Calculated properties

When C7H3F2Sb in P21/m is calculated with PBEsol+D3(BJ), the ΔEf is -0.1 eV/atom. When EuCa6 in R-3 (+1.2% biaxial strain in the (0001) plane) is calculated with PET-OMat-S (machine-learned potential), the E_strain is 1.400 meV/atom and the avg. in-plane stress (+ = tension) is 0.436 GPa. We ran PBEsol on Y2TiMoCSi2 in Cm and found that its DOS within ~0.2 eV of EF is 0.634 states/eV per atom. When MgMn3Hg2Te6 in C2 is calculated with PET-OMat-S (machine-learned potential), the Hill shear modulus is 12.30 GPa, the Young's modulus (Voigt–Reuss–Hill average) is 33.09 GPa, the Hill-averaged Poisson ratio is 0.345, the longitudinal sound speed in the polycrystalline material is 3.063 km/s, the polycrystalline transverse sound velocity is 1.489 km/s and the elastic Debye temperature θD is 154.0 K. When Ca2IrZnC in P4/mmm is calculated with PBEsol, the ΔEf is -0.2 eV/atom. When LuIrAl in P-62m (-2.4% biaxial strain in the (0001) plane) is calculated with PET-OMAD-S (machine-learned potential), the E_strain is 7.985 meV/atom and the avg. in-plane stress (+ = tension) is -3.648 GPa. We ran EV93 on MnFe8Pt2Pd in Amm2 (remark: not the ground state) and found that its computed electronic band gap is 0.0 eV. We ran PBEsol on Cu2HgSiSeS2Te in Cm (+3% uniaxial strain along [001]) (remark: doubtful: the gap is so narrow that the bands may be inverted) and found that its direction-averaged hole mass mh (harmonic mean) is 0.638 m₀. We ran PET-OMat-S (machine-learned potential) on MgZn6S6Se in R3m (at 1.5 GPa) and found that its V/N is 21 Å^3/atom. When Ba5Sb2OTe in P4/mmm is calculated with r²SCAN, the V/N is 39 Å^3/atom. We ran PBEsol on ordered Cs0.5Li0.5Sn2Cl5 in I422 and found that its electron effective mass is 0.57 m₀. We ran r²SCAN+rVV10 on C4H8N10O8 in P-1 (-1.6% biaxial strain in the (010) plane) (remark: doubtful) and found that its electron effective mass is 4.30 m₀. We ran HSE06 on TiCr2Pd9 in P4/mmm and found that its V/N is 15 Å^3/atom. We ran LDA on Cr2NiAu in P4/mmm and found that its DOS within ~0.4 eV of EF is 1.065 states/eV per atom, its Hill shear modulus is 116.7 GPa, its Young's modulus (Voigt–Reuss–Hill average) is 296.6 GPa, its maximum zone-centre phonon frequency ω_max of the modelled cell is 308.6 cm^-1, its maximum site-projected spin moment is 1.645 μB and its E_MCA (positive: easy axis, negative: easy plane) is 0.097 meV/atom. When B6P5As in Cm (+1.12% shear strain between [001] and [010]) is calculated with BEEF-vdW, the electron effective mass is 0.32 m₀. We ran HSE06 on Cs3Ag2I in P4/mmm (+3% uniaxial strain along [100], other dimensions held) and found that its mean nearest-neighbour distance is 4.010 Å, its min. Ag–1NN distance is 3.997 Å and its maximum first-shell bond length around silver is 4.741 Å. When FeCo4Pt in P6/mmm is calculated with HSE06 (remark: doubtful: the cells may be in different spin or electronic states, so their differences needn't come from the stated change), the DOS within ~0.2 eV of EF is 0.387 states/eV per atom and the spin polarisation in the vicinity of the Fermi level is -45.66 %. We ran PBEsol on ordered Hg0.75Zn0.25S0.25Te0.75 in R3m and found that its ΔEf is -0.2 eV/atom. We ran rVV10 on Co3AgAl4 in P3m1 (on the lattice of Co3CuAl4) and found that its K0 is 151 GPa. When Al3BN4 in R3m is calculated with r²SCAN, the V/N is 9 Å^3/atom. We ran PBEsol on Y3Co7Pt2 in R-3m and found that its D_calc is 9.987 g/cm^3, its mean nearest-neighbour distance is 2.580 Å, its length of lattice vector a is 4.986 Å, its c is 24.78 Å and its Pt-site bond length averaged over the 6 nearest neighbours is 2.566 Å. When La2Y3LuO9 in P3m1 is calculated with SevenNet-l3i5 (machine-learned potential) (remark: without LO-TO splitting), the highest-frequency Γ mode without LO–TO splitting is 579 cm^-1. We ran r²SCAN on Na3AlF6 in I4/mmm (at 5 GPa) and found that its computed electronic band gap is 6.3 eV. We ran HSE06 on CsCuTlBi in R3m and found that its computed electronic band gap is 0.0 eV.